First-principles data

| compound | system | theory | remark | coadsorption energy E_coads of both reactant molecules (negative = bound) [eV] |
|---|---|---|---|---|
| α-cristobalite SiO2(101) slab terminated by 4.9 single Si–OH groups per nm² of surface | etch step (*O)SiF(CH3)2 + HF(g) + NH3(g) → *OH + NH3(g) + SiF2(CH3)2(g) (HF breaking the last Si-O back bond, with NH3 as the proton's relay), 1.63 nm² surface cell | rev-vdW-DF2//r2SCAN+rVV10 | not checked against measurements; a proton is already shared or passed in the adsorbed state | -1.79 |